{"formula": "Sc2HfZr4Ti", "sg": "P4/mmm, tetragonal", "case": "neutral helium interstitial, 32-atom simulation cell", "xc": "r2SCAN meta-GGA", "electronic DOS in a window of about ±0.4 eV centered on the Fermi energy [states/eV per atom]": 1.302}